Computed values

cubic SrIrSi(001) surface (P213), 9.7-Å-thick slab by HSE06 hybrid DFT => density of states within about 0.2 eV of the Fermi level 0.327 states/eV per atom
Y5InTe4 (I4/m), (100) surface, 9.6 Å film by mTASK => density of states within about 0.2 eV of the Fermi level 0.390 states/eV per atom
tetragonal Pt4Pd5Zn4(110) surface (I4/m), 20.5-Å-thick slab by HISS => density of states within about 0.2 eV of the Fermi level 0.339 states/eV per atom
monoclinic In2AlSb3(010) surface (Cm), 8.6-Å-thick slab by r2SCAN meta-GGA => density of states within about 0.2 eV of the Fermi level 0.391 states/eV per atom
trigonal CuAs2Se (P3m1) by MGGAC => density of states within about 0.2 eV of the Fermi level 0.387 states/eV per atom, mean Fermi velocity 5.513 10⁵ m/s
tetragonal YCu4Zn2(100) surface (I4/mmm), 12.7-Å-thick slab by r²SCAN+SOC => density of states within about 0.2 eV of the Fermi level 0.376 states/eV per atom
orthorhombic CaRhZn(010) surface (Pnma), 6.6-Å-thick slab by r²SCAN+SOC => density of states within about 0.2 eV of the Fermi level 0.457 states/eV per atom
L12 Fe3Pt(311) surface (Pm-3m), 4.4-Å-thick slab by r2SCAN meta-GGA => density of states within about 0.2 eV of the Fermi level 0.731 states/eV per atom, spin polarisation near the Fermi level -63.52 %, largest spin moment on one atom 3.287 μB
hexagonal close-packed Al(10-11) surface, 10.9-Å-thick slab by HSE06 hybrid DFT => density of states within about 0.2 eV of the Fermi level 0.418 states/eV per atom
tetragonal TbNi2P2 (I4/mmm) by PBEsol+SOC => density of states within about 0.2 eV of the Fermi level 1.775 states/eV per atom, largest spin moment on one atom 5.683 μB, largest orbital moment on one atom, in size 1.780 μB
MgRuO4, (001) film, film thickness ~10 Å, plane indexed on the ordered lattice, S replacing the outermost O atoms by r2SCAN meta-GGA (remark: doubtful: the cells may be in different spin or electronic states, so their differences needn't come from the stated change) => density of states within about 0.2 eV of the Fermi level 0.176 states/eV per atom
orthorhombic WMoIrAg(010) surface (Pmm2), 20.2-Å-thick slab by HSE06 hybrid DFT => density of states within about 0.2 eV of the Fermi level 0.600 states/eV per atom
tetragonal WRhPt(100) surface (I4mm), 5.5-Å-thick slab by DFT (PBEsol) => density of states within about 0.2 eV of the Fermi level 1.198 states/eV per atom
La3N2S (P-3m1), (11-20) surface, 9.5 Å film by r²SCAN+SOC => density of states within about 0.2 eV of the Fermi level 0.372 states/eV per atom
Heusler SmCu2In(110) surface, 4.7-Å-thick slab by BEEF-vdW (remark: not the ground state) => density of states within about 0.2 eV of the Fermi level 2.324 states/eV per atom, spin polarisation near the Fermi level 71.18 %
orthorhombic Ti4NiAl7(001) surface (Immm), 12.0-Å-thick slab by HSE06 hybrid DFT => density of states within about 0.2 eV of the Fermi level 0.424 states/eV per atom
rhombohedral Nb2CSb(11-20) surface (R-3m), 9.8-Å-thick slab by BLYP => density of states within about 0.2 eV of the Fermi level 0.715 states/eV per atom
tetragonal Hf2TaIr(110) surface (P4/mmm), 9.2-Å-thick slab by DFT (PBEsol) => density of states within about 0.2 eV of the Fermi level 0.831 states/eV per atom
tetragonal SrRh2Ga2 (I4/mmm) by DFT (PBEsol) => density of states within about 0.2 eV of the Fermi level 0.369 states/eV per atom, shear modulus (Hill average) 40.89 GPa, Young's modulus (Hill average) 106.0 GPa, elastic constant C11 150.9 GPa, elastic constant C12 63.78 GPa, elastic constant C13 62.00 GPa
tetragonal La2AuGe (P4/mmm) by r²SCAN+SOC => density of states within about 0.2 eV of the Fermi level 0.840 states/eV per atom, mean Fermi velocity 3.541 10⁵ m/s
Pt5Zn4Ga (P4/mmm), (101) surface, 8.4 Å film by r2SCAN meta-GGA => density of states within about 0.2 eV of the Fermi level 0.268 states/eV per atom
Sc5ZrAu4 (P4/mmm), (110) surface, 9.3 Å film by mBEEF => density of states within about 0.2 eV of the Fermi level 0.889 states/eV per atom
tetragonal Au5Ag4Al(110) surface (P4/mmm), 4.2-Å-thick slab by DFT-LDA => density of states within about 0.2 eV of the Fermi level 0.362 states/eV per atom
tetragonal Ta4In (I4/m) by N12-SX => density of states within about 0.2 eV of the Fermi level 0.333 states/eV per atom